First-principles data

Q: What does r2SCAN+U give for the (0 0 1) surface plane of gillespite II (BaFeSi₄O₁₀) (Ba-terminated, with 2 O beneath)?
A: The surface energy is 0.54 J/m^2.

Task: estimate the r2SCAN+rVV10 result for the (100) surface of AsO2 [Pnma] (ending in O (out of 3 O) over As, 2 O (out of 3 O) and As).
Answer: surface energy 0.50 J/m^2

Task: estimate the r2SCAN meta-GGA result for a (01-15)-oriented Sr₂Ca(PO₄)₂ surface [R-3m, #166] (O-terminated, with 2 O beneath).
Answer: surface energy 0.79 J/m^2

Q: What does r2SCAN+U give for the (10-10) surface of SrCaVF6 [P-31c] (ending in VF2 (out of CaVF2) over 2 F, Ca (out of CaVF2) and 2 F)?
A: The surface energy is 0.88 J/m^2.